the reaction Rh(acac)(cod)* + O* → Rh(cyclo[CH2CH2CHCHCH2CHCHCH])(acac)* + OH* on Rh(111) precovered with 5.1 O per nm² (1.57 nm² cell, acac: acetylacetonate, cod: 1,5-cyclooctadiene) was studied in r2SCAN+rVV10//rev-vdW-DF2 (remark: the same calculation in rev-vdW-DF2 missed its lab check on clean surfaces' barriers; the slab's lower magnetic state isn't used; the clean surface's cell may differ in width; it binds differently on the clean surface), where its transition-state energy relative to that on the clean surface, both referenced to the gas phase equals 0.86 eV.